Relaxed structures from a DFT study of these cases:
- Mo(CO)6 adsorbed on bare WC(0001), ending in W
- the reaction Mo(CO)6 → MoC4O4* + CO* + CO* on bare WC(0001), ending in W
- the reaction Mo(CO)6 → Mo(CO)5* + CO* on bare WC(0001), ending in W

They can include metastable forms and reference structures, such as a clean host or a free molecule. Learned potentials proposed many of the starting structures, and made any amorphous part.

A slab (C42MoO6W48), relaxed in r2SCAN+rVV10 with the first 36 atoms held:
97
Lattice="10.0706 0 0 -5.0353 8.7213 0 0 0 30" pbc="T T F"
W 0 0 6
W 5.035 0 6
W 2.518 1.454 6
W 7.553 1.454 6
W 0 2.907 6
W 5.035 2.907 6
W -2.518 4.361 6
W 2.518 4.361 6
W 0 5.814 6
W 5.035 5.814 6
W -2.518 7.268 6
W 2.518 7.268 6
C 1.678 0 7.416
C 6.714 0 7.416
C -0.839 1.454 7.416
C 4.196 1.454 7.416
C 1.678 2.907 7.416
C 6.714 2.907 7.416
C -0.839 4.361 7.416
C 4.196 4.361 7.416
C -3.357 5.814 7.416
C 1.678 5.814 7.416
C -0.839 7.268 7.416
C 4.196 7.268 7.416
W 0 0 8.833
W 5.035 0 8.833
W 2.518 1.454 8.833
W 7.553 1.454 8.833
W 0 2.907 8.833
W 5.035 2.907 8.833
W -2.518 4.361 8.833
W 2.518 4.361 8.833
W 0 5.814 8.833
W 5.035 5.814 8.833
W -2.518 7.268 8.833
W 2.518 7.268 8.833
C -0.839 4.361 10.245
C 1.684 5.81 10.25
C 1.677 0.003 10.263
C 4.196 1.454 10.26
C 9.225 1.451 10.25
C 1.68 2.9 10.252
C 6.706 2.91 10.252
C 4.199 4.36 10.263
C -3.356 5.822 10.25
C -0.834 7.273 10.252
C 4.196 7.268 10.259
C 1.677 8.719 10.263
W 5.045 0.005 11.683
W 10.063 0.008 11.673
W 2.517 1.443 11.683
W 7.538 1.462 11.667
W -0.004 2.907 11.651
W 5.026 2.913 11.683
W 2.518 4.343 11.668
W -2.516 4.365 11.651
W 0.002 5.81 11.651
W 5.046 5.817 11.673
W -2.502 7.277 11.667
W 2.515 7.257 11.672
C 1.67 0.012 13.143
C 4.196 1.453 13.148
C 9.188 1.504 13.057
C 1.667 2.863 13.092
C 6.682 2.939 13.092
C -0.839 4.361 13.079
C 4.21 4.362 13.143
C -3.292 5.827 13.057
C 1.657 5.752 13.057
C -0.795 7.279 13.092
C 4.196 7.268 13.104
C 1.673 8.708 13.143
W -0.03 2.905 14.426
W -2.505 4.388 14.426
W 0.017 5.789 14.426
W 5.077 0.03 14.507
W 9.916 0.073 14.488
W 2.523 1.403 14.507
W 7.501 1.583 14.469
W 4.988 2.928 14.507
W 2.432 4.252 14.469
W 5.175 5.911 14.488
W 2.531 7.099 14.488
W -2.38 7.248 14.469
C 4.037 5.227 15.941
C -4.028 8.149 15.941
C 2.508 8.426 15.941
O 6.621 0.645 16.166
O 3.686 3.957 16.165
O -2.752 8.479 16.165
Mo 4.195 7.268 16.867
C 9.204 0.235 18.008
C 2.744 6.401 18.006
C 5.671 6.451 18.011
O 9.138 1.19 18.629
O 1.947 5.867 18.624
O 6.532 6.034 18.634

A slab (C42MoO6W48), relaxed in r2SCAN+rVV10 with the first 36 atoms held:
97
Lattice="10.0706 0 0 -5.0353 8.7213 0 0 0 30" pbc="T T F"
W 0 0 6
W 5.035 0 6
W 2.518 1.454 6
W 7.553 1.454 6
W 0 2.907 6
W 5.035 2.907 6
W -2.518 4.361 6
W 2.518 4.361 6
W 0 5.814 6
W 5.035 5.814 6
W -2.518 7.268 6
W 2.518 7.268 6
C 1.678 0 7.416
C 6.714 0 7.416
C -0.839 1.454 7.416
C 4.196 1.454 7.416
C 1.678 2.907 7.416
C 6.714 2.907 7.416
C -0.839 4.361 7.416
C 4.196 4.361 7.416
C -3.357 5.814 7.416
C 1.678 5.814 7.416
C -0.839 7.268 7.416
C 4.196 7.268 7.416
W 0 0 8.833
W 5.035 0 8.833
W 2.518 1.454 8.833
W 7.553 1.454 8.833
W 0 2.907 8.833
W 5.035 2.907 8.833
W -2.518 4.361 8.833
W 2.518 4.361 8.833
W 0 5.814 8.833
W 5.035 5.814 8.833
W -2.518 7.268 8.833
W 2.518 7.268 8.833
C 6.715 2.911 10.247
C 6.714 0 10.251
C -0.838 1.457 10.257
C 4.198 1.452 10.251
C 1.678 2.907 10.256
C -0.838 4.361 10.25
C 4.196 4.362 10.254
C -3.359 5.817 10.254
C 1.679 5.812 10.253
C -0.843 7.267 10.258
C 4.195 7.267 10.257
C -3.359 8.72 10.259
W 5.041 0 11.667
W 10.067 0.001 11.673
W 2.523 1.452 11.671
W 7.553 1.457 11.658
W 0.001 2.914 11.671
W 5.043 2.909 11.661
W -2.519 4.365 11.664
W 2.521 4.361 11.667
W 0 5.81 11.667
W 5.03 5.809 11.67
W -2.527 7.272 11.676
W 2.514 7.264 11.668
C 1.668 0.014 13.109
C 6.727 0.016 13.103
C 4.242 1.446 13.076
C 9.212 1.476 13.091
C 1.7 2.912 13.111
C 6.735 2.899 13.094
C -0.843 4.369 13.083
C 4.191 4.361 13.108
C 1.694 5.791 13.102
C 6.698 5.807 13.109
C 4.173 7.233 13.109
C -0.843 7.274 13.106
W 5.086 2.899 14.433
W 7.54 4.375 14.436
W 2.451 7.246 14.436
W 5.061 0.003 14.474
W 2.588 1.523 14.464
W 7.576 1.465 14.529
W -0.042 2.955 14.494
W 2.552 4.333 14.534
W -0.002 5.793 14.459
W 5.046 5.777 14.501
W -2.501 7.304 14.527
W 4.96 8.688 14.501
C -0.809 1.57 15.947
C -1.112 7.195 15.905
C 5.124 7.4 16.108
C 2.147 2.765 16.211
O 0.039 7.261 16.405
O 8.087 1.472 16.543
Mo 1.158 0.936 16.636
O 2.419 3.905 16.66
O 5.04 6.361 16.747
C -2.959 8.527 18.074
C 0.564 2.085 18.181
O -2.511 7.915 18.927
O 0.261 2.769 19.042

A slab (C42MoO6W48), relaxed in r2SCAN+rVV10 with the first 36 atoms held:
97
Lattice="10.0706 0 0 -5.0353 8.7213 0 0 0 30" pbc="T T F"
W 0 0 6
W 5.035 0 6
W 2.518 1.454 6
W 7.553 1.454 6
W 0 2.907 6
W 5.035 2.907 6
W -2.518 4.361 6
W 2.518 4.361 6
W 0 5.814 6
W 5.035 5.814 6
W -2.518 7.268 6
W 2.518 7.268 6
C 1.678 0 7.416
C 6.714 0 7.416
C -0.839 1.454 7.416
C 4.196 1.454 7.416
C 1.678 2.907 7.416
C 6.714 2.907 7.416
C -0.839 4.361 7.416
C 4.196 4.361 7.416
C -3.357 5.814 7.416
C 1.678 5.814 7.416
C -0.839 7.268 7.416
C 4.196 7.268 7.416
W 0 0 8.833
W 5.035 0 8.833
W 2.518 1.454 8.833
W 7.553 1.454 8.833
W 0 2.907 8.833
W 5.035 2.907 8.833
W -2.518 4.361 8.833
W 2.518 4.361 8.833
W 0 5.814 8.833
W 5.035 5.814 8.833
W -2.518 7.268 8.833
W 2.518 7.268 8.833
C 6.713 0.002 10.246
C 6.713 2.906 10.246
C 4.195 4.362 10.246
C -3.356 5.815 10.246
C 1.68 5.814 10.246
C -0.84 7.267 10.246
C 1.676 0.004 10.261
C -0.835 1.454 10.261
C 4.188 1.454 10.252
C 1.676 2.904 10.261
C -0.835 4.354 10.252
C 4.2 7.275 10.252
W 0.002 0.003 11.698
W 5.032 0 11.659
W 2.514 1.454 11.698
W 7.556 1.454 11.663
W 0.002 2.904 11.698
W 5.033 2.907 11.659
W -2.517 4.358 11.659
W 2.516 4.358 11.663
W 0.002 5.812 11.659
W 5.037 5.817 11.659
W -2.52 7.271 11.663
W 2.519 7.27 11.659
C 6.719 0.008 13.077
C 4.2 1.454 13.088
C 9.222 1.454 13.137
C 1.683 2.916 13.137
C 6.719 2.899 13.078
C -0.841 4.365 13.088
C 4.187 4.36 13.078
C -3.352 5.822 13.077
C 1.683 5.806 13.078
C -0.849 7.268 13.078
C 4.194 7.264 13.088
C -3.352 8.713 13.137
W 5.051 2.92 14.425
W 7.534 4.369 14.425
W 0.003 5.835 14.425
W 5.038 5.794 14.425
W 2.499 7.26 14.425
W 0.016 8.709 14.425
W 7.513 1.454 14.512
W 2.538 4.396 14.512
W -2.498 7.233 14.512
W 2.605 1.454 14.554
W -0.043 2.983 14.554
W 4.991 8.646 14.554
C 9.019 1.454 16.031
C 1.787 3.091 16.03
C -3.253 8.536 16.031
O 7.823 1.455 16.554
O 2.384 4.126 16.554
O -2.654 7.501 16.554
Mo 0.839 1.454 16.902
C 2.546 1.448 18.107
C -0.008 2.936 18.108
C 5.015 8.701 18.108
O 3.491 1.444 18.735
O -0.474 3.756 18.737
O 4.539 7.886 18.737

A slab (C42MoO6W48), relaxed in r2SCAN+rVV10 with the first 36 atoms held:
97
Lattice="10.0706 0 0 -5.0353 8.7213 0 0 0 30" pbc="T T F"
W 0 0 6
W 5.035 0 6
W 2.518 1.454 6
W 7.553 1.454 6
W 0 2.907 6
W 5.035 2.907 6
W -2.518 4.361 6
W 2.518 4.361 6
W 0 5.814 6
W 5.035 5.814 6
W -2.518 7.268 6
W 2.518 7.268 6
C 1.678 0 7.416
C 6.714 0 7.416
C -0.839 1.454 7.416
C 4.196 1.454 7.416
C 1.678 2.907 7.416
C 6.714 2.907 7.416
C -0.839 4.361 7.416
C 4.196 4.361 7.416
C -3.357 5.814 7.416
C 1.678 5.814 7.416
C -0.839 7.268 7.416
C 4.196 7.268 7.416
W 0 0 8.833
W 5.035 0 8.833
W 2.518 1.454 8.833
W 7.553 1.454 8.833
W 0 2.907 8.833
W 5.035 2.907 8.833
W -2.518 4.361 8.833
W 2.518 4.361 8.833
W 0 5.814 8.833
W 5.035 5.814 8.833
W -2.518 7.268 8.833
W 2.518 7.268 8.833
C 9.228 1.452 10.249
C -0.839 4.36 10.247
C 1.679 0.001 10.264
C 4.195 1.452 10.258
C 1.681 2.901 10.253
C 6.711 2.91 10.252
C 4.2 4.362 10.26
C -3.358 5.824 10.256
C 1.681 5.809 10.251
C -0.838 7.272 10.254
C 4.197 7.265 10.259
C 1.677 8.719 10.26
W -0.002 0.003 11.67
W 5.039 0.001 11.678
W 2.519 1.449 11.683
W 7.545 1.46 11.663
W -0.001 2.909 11.656
W 5.029 2.911 11.67
W 2.516 4.348 11.665
W -2.517 4.37 11.653
W 0 5.812 11.656
W 5.04 5.815 11.678
W -2.511 7.274 11.678
W 2.515 7.258 11.669
C 1.672 0.013 13.15
C 4.195 1.447 13.127
C 9.203 1.498 13.057
C 1.684 2.887 13.104
C 6.701 2.931 13.077
C -0.835 4.364 13.084
C 4.195 4.364 13.139
C -3.332 5.833 13.099
C 1.659 5.758 13.063
C -0.81 7.278 13.1
C 4.202 7.251 13.111
C 1.673 8.714 13.133
W -0.025 2.908 14.431
W 5.065 2.913 14.448
W -2.518 4.385 14.427
W 0.009 5.797 14.432
W 5.065 0.027 14.499
W 9.959 0.059 14.469
W 2.554 1.43 14.509
W 7.523 1.554 14.46
W 2.471 4.294 14.506
W 5.074 5.79 14.528
W 2.522 7.137 14.471
W -2.409 7.246 14.491
C 2.42 8.448 15.947
C -3.989 8.237 15.97
C 3.734 5.379 16.117
O 6.544 0.66 16.176
O -2.715 8.54 16.189
O 2.993 4.478 16.602
Mo 4.22 7.425 16.889
C 9.191 0.467 17.89
C 5.677 6.672 18.087
C 2.786 6.766 18.175
O 9.106 1.474 18.421
O -3.552 6.268 18.743
O 1.988 6.373 18.885

A slab (C42MoO6W48), relaxed in r2SCAN+rVV10 with the first 36 atoms held:
97
Lattice="10.0706 0 0 -5.0353 8.7213 0 0 0 30" pbc="T T F"
W 0 0 6
W 5.035 0 6
W 2.518 1.454 6
W 7.553 1.454 6
W 0 2.907 6
W 5.035 2.907 6
W -2.518 4.361 6
W 2.518 4.361 6
W 0 5.814 6
W 5.035 5.814 6
W -2.518 7.268 6
W 2.518 7.268 6
C 1.678 0 7.416
C 6.714 0 7.416
C -0.839 1.454 7.416
C 4.196 1.454 7.416
C 1.678 2.907 7.416
C 6.714 2.907 7.416
C -0.839 4.361 7.416
C 4.196 4.361 7.416
C -3.357 5.814 7.416
C 1.678 5.814 7.416
C -0.839 7.268 7.416
C 4.196 7.268 7.416
W 0 0 8.833
W 5.035 0 8.833
W 2.518 1.454 8.833
W 7.553 1.454 8.833
W 0 2.907 8.833
W 5.035 2.907 8.833
W -2.518 4.361 8.833
W 2.518 4.361 8.833
W 0 5.814 8.833
W 5.035 5.814 8.833
W -2.518 7.268 8.833
W 2.518 7.268 8.833
C 4.198 1.458 10.249
C 6.715 0.004 10.258
C 9.229 1.453 10.258
C 1.677 2.909 10.251
C 6.715 2.906 10.253
C -0.841 4.358 10.253
C 4.197 4.364 10.255
C 1.678 5.815 10.251
C 6.71 5.812 10.259
C -0.84 7.269 10.25
C 4.196 7.265 10.26
C -3.356 8.72 10.25
W 5.037 0.004 11.661
W 2.523 1.456 11.659
W 7.555 1.456 11.679
W 0 2.905 11.665
W 5.037 2.911 11.668
W 2.514 4.358 11.665
W 7.554 4.355 11.671
W -0.005 5.813 11.661
W 5.028 5.818 11.682
W -2.512 7.266 11.668
W 2.515 7.267 11.67
W -5.03 8.719 11.672
C 6.703 0.009 13.108
C 4.215 1.449 13.092
C -0.818 1.453 13.117
C 1.669 2.904 13.095
C 6.717 2.904 13.099
C -0.822 4.341 13.101
C 4.189 4.359 13.107
C -3.355 5.817 13.107
C 1.654 5.798 13.083
C -0.824 7.283 13.099
C 4.183 7.284 13.117
C -3.313 8.714 13.079
W 2.566 1.458 14.428
W 5.013 2.924 14.443
W 2.498 4.355 14.441
W -0.027 5.791 14.43
W 5.044 0 14.525
W 0.071 0.063 14.463
W 7.507 1.478 14.529
W 0.033 2.894 14.53
W 7.549 4.34 14.459
W 2.464 7.237 14.477
W -2.497 7.274 14.467
W 5.02 5.841 14.553
C 6.467 5.756 15.888
C 6.7 0.062 15.95
C -0.459 1.387 16.133
O -2.454 5.837 16.392
O 0.5 8.634 16.542
O -0.15 2.498 16.643
Mo 3.706 8.22 16.707
C 2.773 6.544 17.497
C 5.332 7.665 17.839
O 2.278 5.678 18.053
C 8.069 0.699 18.193
O -3.852 7.425 18.515
O 7.684 1.414 18.991

A slab (C42MoO6W48), relaxed in r2SCAN+rVV10 with the first 36 atoms held:
97
Lattice="10.0706 0 0 -5.0353 8.7213 0 0 0 30" pbc="T T F"
W 0 0 6
W 5.035 0 6
W 2.518 1.454 6
W 7.553 1.454 6
W 0 2.907 6
W 5.035 2.907 6
W -2.518 4.361 6
W 2.518 4.361 6
W 0 5.814 6
W 5.035 5.814 6
W -2.518 7.268 6
W 2.518 7.268 6
C 1.678 0 7.416
C 6.714 0 7.416
C -0.839 1.454 7.416
C 4.196 1.454 7.416
C 1.678 2.907 7.416
C 6.714 2.907 7.416
C -0.839 4.361 7.416
C 4.196 4.361 7.416
C -3.357 5.814 7.416
C 1.678 5.814 7.416
C -0.839 7.268 7.416
C 4.196 7.268 7.416
W 0 0 8.833
W 5.035 0 8.833
W 2.518 1.454 8.833
W 7.553 1.454 8.833
W 0 2.907 8.833
W 5.035 2.907 8.833
W -2.518 4.361 8.833
W 2.518 4.361 8.833
W 0 5.814 8.833
W 5.035 5.814 8.833
W -2.518 7.268 8.833
W 2.518 7.268 8.833
C -0.839 4.361 10.247
C -3.356 5.817 10.25
C 1.674 0.003 10.258
C 9.226 1.45 10.256
C 4.198 1.455 10.255
C 1.679 2.907 10.252
C 6.71 2.906 10.253
C 4.197 4.361 10.262
C 1.685 5.813 10.253
C -0.837 7.27 10.251
C 4.196 7.27 10.262
C 1.678 8.719 10.26
W 5.041 0.003 11.671
W 10.067 0.003 11.68
W 2.516 1.45 11.667
W 7.548 1.457 11.674
W -0.005 2.904 11.655
W 5.034 2.908 11.678
W -2.518 4.36 11.659
W 2.518 4.357 11.672
W 0.004 5.811 11.655
W 5.039 5.816 11.671
W -2.511 7.269 11.66
W 2.517 7.268 11.679
C 6.716 -0.001 13.142
C 4.197 1.459 13.107
C 9.202 1.466 13.094
C 1.667 2.891 13.084
C 6.698 2.908 13.103
C -0.844 4.358 13.084
C 4.205 4.358 13.138
C -3.308 5.82 13.063
C 1.672 5.791 13.088
C -0.834 7.273 13.084
C 4.192 7.283 13.125
C -3.357 8.717 13.132
W 2.497 1.476 14.442
W -0.018 2.9 14.43
W -2.509 4.368 14.434
W 0.014 5.804 14.428
W 0.01 0.035 14.526
W 7.533 1.528 14.52
W 4.997 2.889 14.5
W 2.448 4.302 14.478
W 5.124 5.867 14.467
W 2.482 7.249 14.51
W -2.447 7.251 14.495
W -0.037 8.706 14.453
C 4.081 5.081 15.957
C -3.97 7.81 16.103
C 2.687 8.587 16.107
O 3.731 3.827 16.182
O 7.269 0.963 16.567
O -2.815 7.628 16.586
Mo 4.138 7.12 16.902
C 2.656 6.224 17.97
C 5.475 6.147 18.096
C 4.271 8.688 18.186
O 1.828 5.686 18.541
O 6.243 5.61 18.742
O 9.385 0.857 18.891

A slab (C42MoO6W48, net moment 0.8 μB), relaxed in r2SCAN+rVV10 with the first 36 atoms held:
97
Lattice="10.0706 0 0 -5.0353 8.7213 0 0 0 30" pbc="T T F"
W 0 0 6
W 5.035 0 6
W 2.518 1.454 6
W 7.553 1.454 6
W 0 2.907 6
W 5.035 2.907 6
W -2.518 4.361 6
W 2.518 4.361 6
W 0 5.814 6
W 5.035 5.814 6
W -2.518 7.268 6
W 2.518 7.268 6
C 1.678 0 7.416
C 6.714 0 7.416
C -0.839 1.454 7.416
C 4.196 1.454 7.416
C 1.678 2.907 7.416
C 6.714 2.907 7.416
C -0.839 4.361 7.416
C 4.196 4.361 7.416
C -3.357 5.814 7.416
C 1.678 5.814 7.416
C -0.839 7.268 7.416
C 4.196 7.268 7.416
W 0 0 8.833
W 5.035 0 8.833
W 2.518 1.454 8.833
W 7.553 1.454 8.833
W 0 2.907 8.833
W 5.035 2.907 8.833
W -2.518 4.361 8.833
W 2.518 4.361 8.833
W 0 5.814 8.833
W 5.035 5.814 8.833
W -2.518 7.268 8.833
W 2.518 7.268 8.833
C 1.672 0.003 10.249
C -0.839 4.358 10.242
C 6.711 5.812 10.243
C -0.837 7.27 10.242
C 6.716 0 10.262
C 4.197 1.455 10.255
C 9.228 1.453 10.259
C 1.68 2.909 10.255
C 6.712 2.9 10.253
C 4.197 4.359 10.256
C 1.686 5.817 10.252
C 4.194 7.27 10.259
W 0.001 5.813 11.649
W -2.519 7.266 11.646
W 5.039 -0.001 11.666
W 10.066 0.002 11.683
W 2.517 1.453 11.668
W 7.55 1.45 11.692
W -0.001 2.906 11.663
W 5.035 2.906 11.675
W 2.522 4.362 11.674
W 7.55 4.359 11.652
W 5.033 5.816 11.666
W 2.521 7.267 11.69
C -3.366 8.698 13.049
C 4.211 1.44 13.119
C -0.842 1.463 13.123
C 1.656 2.916 13.116
C 6.713 2.916 13.079
C -0.842 4.359 13.063
C 4.216 4.386 13.134
C -3.357 5.819 13.063
C 1.677 5.806 13.082
C -0.833 7.268 13.06
C 4.208 7.27 13.129
C 1.667 8.708 13.131
W -2.512 4.403 14.413
W -0.01 5.807 14.407
W -2.488 7.248 14.403
W 0.08 0.013 14.527
W 2.513 1.419 14.453
W 5.064 2.922 14.466
W -0.045 2.951 14.514
W 2.49 4.38 14.458
W 5.093 5.861 14.529
W 2.476 7.203 14.539
W -0.006 8.663 14.529
W 7.493 1.544 14.556
C 3.21 2.626 15.814
C 6.539 0.074 16.003
C -0.814 1.645 16.006
C 4.28 7.14 16.028
O 3.805 3.652 16.259
O 5.315 0.062 16.529
O -0.136 2.664 16.516
O 4.889 6.062 16.514
Mo 3.37 8.704 16.847
C 9.898 0.227 18.3
C 2.44 7.542 18.323
O 0.649 0.368 19.072
O 1.935 6.907 19.119

A slab (C42MoO6W48), relaxed in r2SCAN+rVV10 with the first 36 atoms held:
97
Lattice="10.0706 0 0 -5.0353 8.7213 0 0 0 30" pbc="T T F"
W 0 0 6
W 5.035 0 6
W 2.518 1.454 6
W 7.553 1.454 6
W 0 2.907 6
W 5.035 2.907 6
W -2.518 4.361 6
W 2.518 4.361 6
W 0 5.814 6
W 5.035 5.814 6
W -2.518 7.268 6
W 2.518 7.268 6
C 1.679 0 7.416
C 6.714 0 7.416
C -0.839 1.454 7.416
C 4.196 1.454 7.416
C 1.679 2.907 7.416
C 6.714 2.907 7.416
C -0.839 4.361 7.416
C 4.196 4.361 7.416
C -3.357 5.814 7.416
C 1.679 5.814 7.416
C -0.839 7.268 7.416
C 4.196 7.268 7.416
W 0 0 8.833
W 5.035 0 8.833
W 2.518 1.454 8.833
W 7.553 1.454 8.833
W 0 2.907 8.833
W 5.035 2.907 8.833
W -2.518 4.361 8.833
W 2.518 4.361 8.833
W 0 5.814 8.833
W 5.035 5.814 8.833
W -2.518 7.268 8.833
W 2.518 7.268 8.833
C 4.195 1.452 10.246
C 1.68 2.907 10.247
C 6.716 2.901 10.25
C -0.836 4.36 10.245
C 4.199 4.361 10.245
C -3.356 5.814 10.246
C -0.841 7.268 10.249
C 1.673 0 10.256
C 6.716 0 10.259
C 9.231 1.45 10.259
C 1.68 5.819 10.251
C 4.196 7.273 10.258
W -0.001 0 11.695
W 5.036 0 11.664
W 2.517 1.455 11.664
W 7.553 1.453 11.689
W 0 2.903 11.663
W 5.035 2.906 11.659
W -2.516 4.358 11.656
W 2.519 4.361 11.658
W -0.002 5.817 11.661
W 5.034 5.816 11.66
W -2.519 7.266 11.666
W 2.516 7.269 11.689
C 1.681 0.009 13.104
C 6.704 0.004 13.131
C -0.844 1.461 13.125
C 4.196 1.452 13.081
C 1.667 2.907 13.084
C 6.709 2.913 13.08
C -0.832 4.347 13.078
C 4.203 4.377 13.08
C 1.669 5.805 13.078
C 6.692 5.797 13.064
C -0.833 7.283 13.091
C 4.191 7.264 13.125
W 5.021 2.926 14.424
W -2.516 4.376 14.419
W 2.518 4.355 14.422
W -0.01 5.794 14.429
W 2.562 1.506 14.466
W 7.521 1.53 14.539
W 0.011 2.925 14.519
W 5.055 5.797 14.512
W 2.477 7.184 14.53
W -2.517 7.256 14.473
W -0.003 8.719 14.507
W -4.977 8.715 14.556
C -0.726 1.551 15.992
C 4.232 7.116 15.992
C -2.552 8.561 16.003
C 6.498 0.04 16.064
O -0.1 2.595 16.523
O 4.846 6.09 16.542
O 5.289 0.05 16.55
O 2.454 0.825 16.714
Mo 3.269 8.713 16.868
C 2.494 7.301 18.207
C 7.787 1.444 18.288
O 2.033 6.517 18.888
O 7.5 2.255 19.03

A slab (C42MoO6W48, net moment 0.9 μB), relaxed in r2SCAN+rVV10 with the first 36 atoms held:
97
Lattice="10.0706 0 0 -5.0353 8.7213 0 0 0 30" pbc="T T F"
W 0 0 6
W 5.035 0 6
W 2.518 1.454 6
W 7.553 1.454 6
W 0 2.907 6
W 5.035 2.907 6
W -2.518 4.361 6
W 2.518 4.361 6
W 0 5.814 6
W 5.035 5.814 6
W -2.518 7.268 6
W 2.518 7.268 6
C 1.678 0 7.416
C 6.714 0 7.416
C -0.839 1.454 7.416
C 4.196 1.454 7.416
C 1.678 2.907 7.416
C 6.714 2.907 7.416
C -0.839 4.361 7.416
C 4.196 4.361 7.416
C -3.357 5.814 7.416
C 1.678 5.814 7.416
C -0.839 7.268 7.416
C 4.196 7.268 7.416
W 0 0 8.833
W 5.035 0 8.833
W 2.518 1.454 8.833
W 7.553 1.454 8.833
W 0 2.907 8.833
W 5.035 2.907 8.833
W -2.518 4.361 8.833
W 2.518 4.361 8.833
W 0 5.814 8.833
W 5.035 5.814 8.833
W -2.518 7.268 8.833
W 2.518 7.268 8.833
C 4.199 1.451 10.242
C 1.676 2.908 10.242
C 4.198 4.363 10.243
C -3.364 8.719 10.249
C 6.716 0.001 10.26
C 9.23 1.452 10.26
C 6.721 2.904 10.253
C -0.839 4.362 10.255
C -3.356 5.814 10.254
C 1.677 5.821 10.251
C -0.839 7.268 10.255
C 4.194 7.269 10.259
W 2.517 1.454 11.647
W 5.04 0 11.666
W 10.065 0 11.687
W 7.557 1.455 11.69
W -0.001 2.907 11.664
W 5.036 2.907 11.651
W -2.516 4.361 11.673
W 2.516 4.361 11.65
W -0.001 5.817 11.673
W 5.034 5.816 11.665
W -2.52 7.27 11.669
W 2.515 7.27 11.689
C 1.668 0.024 13.052
C 6.706 0.01 13.133
C -0.829 1.456 13.123
C 4.202 1.452 13.064
C 1.681 2.902 13.06
C 6.711 2.914 13.082
C -0.821 4.337 13.13
C 4.193 4.363 13.062
C 1.675 5.804 13.075
C 6.691 5.806 13.118
C -0.823 7.283 13.12
C 4.185 7.255 13.125
W 2.546 1.47 14.405
W 5.022 2.916 14.409
W 2.528 4.324 14.41
W 5.037 0.055 14.531
W 7.525 1.52 14.538
W 0.062 2.871 14.521
W 7.526 4.339 14.456
W 0.025 5.799 14.463
W 4.983 5.773 14.522
W 2.462 7.175 14.531
W -2.518 7.304 14.453
W -4.952 8.713 14.555
C -1.83 6.094 15.816
C -0.719 1.553 15.986
C 4.327 7.142 15.998
C 1.498 8.689 16.048
O -1.232 5.077 16.271
O -0.15 2.649 16.5
O 4.932 6.079 16.52
O 0.268 8.666 16.537
Mo 3.313 8.708 16.85
C 7.818 1.395 18.311
C 2.796 7.292 18.31
O 7.535 2.174 19.088
O 2.517 6.512 19.087

A slab (C42MoO6W48), relaxed in r2SCAN+rVV10 with the first 36 atoms held:
97
Lattice="10.0706 0 0 -5.0353 8.7213 0 0 0 30" pbc="T T F"
W 0 0 6
W 5.035 0 6
W 2.518 1.454 6
W 7.553 1.454 6
W 0 2.907 6
W 5.035 2.907 6
W -2.518 4.361 6
W 2.518 4.361 6
W 0 5.814 6
W 5.035 5.814 6
W -2.518 7.268 6
W 2.518 7.268 6
C 1.678 0 7.416
C 6.714 0 7.416
C -0.839 1.454 7.416
C 4.196 1.454 7.416
C 1.678 2.907 7.416
C 6.714 2.907 7.416
C -0.839 4.361 7.416
C 4.196 4.361 7.416
C -3.357 5.814 7.416
C 1.678 5.814 7.416
C -0.839 7.268 7.416
C 4.196 7.268 7.416
W 0 0 8.833
W 5.035 0 8.833
W 2.518 1.454 8.833
W 7.553 1.454 8.833
W 0 2.907 8.833
W 5.035 2.907 8.833
W -2.518 4.361 8.833
W 2.518 4.361 8.833
W 0 5.814 8.833
W 5.035 5.814 8.833
W -2.518 7.268 8.833
W 2.518 7.268 8.833
C 6.715 2.908 10.248
C -0.836 4.355 10.25
C 1.678 5.813 10.247
C 1.678 0.001 10.255
C -0.84 1.456 10.255
C 4.198 1.454 10.253
C 1.677 2.909 10.255
C 4.199 4.361 10.251
C -3.356 5.817 10.252
C -0.842 7.268 10.252
C 4.195 7.266 10.253
C 1.677 8.72 10.251
W 5.037 0 11.668
W 2.523 1.456 11.67
W 7.548 1.452 11.665
W 0 2.907 11.679
W 5.04 2.91 11.669
W -2.514 4.36 11.664
W 2.521 4.365 11.664
W -0.001 5.811 11.664
W 5.035 5.813 11.668
W -2.522 7.276 11.675
W 2.513 7.265 11.668
W 5.031 8.718 11.671
C 1.673 0.009 13.12
C 6.703 0.007 13.104
C 4.232 1.449 13.094
C 9.204 1.451 13.095
C 1.695 2.93 13.094
C 6.727 2.899 13.09
C -0.836 4.355 13.082
C 4.194 4.373 13.104
C 1.678 5.799 13.09
C 6.708 5.82 13.102
C 4.181 7.235 13.094
C -0.842 7.276 13.102
W 5.1 2.959 14.44
W -2.502 4.386 14.433
W -0.029 5.813 14.433
W 2.44 7.239 14.441
W 7.552 1.439 14.525
W 2.601 1.529 14.47
W 2.53 4.354 14.526
W 5.071 5.795 14.509
W -2.509 7.253 14.478
W -0.003 8.681 14.509
W 4.93 8.686 14.471
W -0.019 2.939 14.56
C 9.182 1.518 15.948
C 1.656 2.977 15.948
C 3.488 0.48 16.089
C 5.384 7.392 16.089
Mo 1.251 0.747 16.604
O 8.068 1.418 16.598
O 2.295 3.899 16.595
O 4.499 0.119 16.708
O 5.195 6.338 16.712
C -3.088 8.27 18.05
C 0.624 1.847 18.192
O -2.69 7.591 18.877
O 0.275 2.464 19.083
